Computed values

PW91 gives RuIr (R-3m) a density of states within about 0.2 eV of the Fermi level of 0.941 states/eV per atom and a mean Fermi velocity of 6.789 10⁵ m/s.

SCAN gives a TiGaSb(1 0 0) slab (No. 43) (thickness t = 6.6 Å) a density of states within about 0.2 eV of the Fermi level of 0.719 states/eV per atom.

DFT (PBE) gives a TiIrO4(0 1 0) slab (No. 65) (thickness t = 13.1 Å) a density of states within about 0.2 eV of the Fermi level of 0.492 states/eV per atom.

DFT-LDA gives the (010) surface of PdS2 (Pbca) (8.4 Å film) a density of states within about 0.2 eV of the Fermi level of 0.339 states/eV per atom.

PBE+D3(BJ) gives a nanosheet of PbO-type FeTe (2 monolayers) a density of states within about 0.2 eV of the Fermi level of 0.568 states/eV per atom, a spin polarisation near the Fermi level of 9.09 % and a largest spin moment on one atom of 1.999 μB.

DFT (PBEsol) predicts that a CdSnAs2(11-20) slab (No. 166) (thickness t = 6.0 Å) has a density of states within about 0.2 eV of the Fermi level of 0.787 states/eV per atom.

DFT (PBEsol) gives a MgSb2(0 1 0) slab (No. 11) (thickness t = 6.0 Å) a density of states within about 0.2 eV of the Fermi level of 0.349 states/eV per atom.

PBEsol+SOC gives an Os(10-10) slab (No. 194) (thickness t = 14.2 Å) a density of states within about 0.2 eV of the Fermi level of 0.891 states/eV per atom.

DFT (PBE) predicts that a HfWN2(11-20) slab (No. 187) (thickness t = 7.4 Å) has a density of states within about 0.2 eV of the Fermi level of 0.564 states/eV per atom.

r2SCAN meta-GGA gives a TiWSi4(0 1 0) slab (No. 38) (thickness t = 10.0 Å) a density of states within about 0.2 eV of the Fermi level of 0.524 states/eV per atom.

r2SCAN+rVV10 predicts that a bcc Fe(0 0 1) slab (thickness t = 21.2 Å) has a density of states within about 0.2 eV of the Fermi level of 0.679 states/eV per atom, a spin polarisation near the Fermi level of -64.09 % and a largest spin moment on one atom of 3.158 μB.

WC gives the (100) surface of WMoGe2Si2 (C2/m) (4.0 Å film) a density of states within about 0.2 eV of the Fermi level of 1.007 states/eV per atom.